Compound  System  Method  Remark  Change in adsorption energy relative to the clean surface (positive = weaker binding) [eV]
atomic nitrogen on Ru(0001) with a preadsorbed 1,3-CHD coverage of 1.9 nm⁻²  1.59 nm² cell, chd: 1,3-cyclohexadiene  optB88-vdW//rev-vdW-DF2  the same calculation in rev-vdW-DF2 missed its lab check on clean surfaces; the clean surface's cell may differ in width  0.03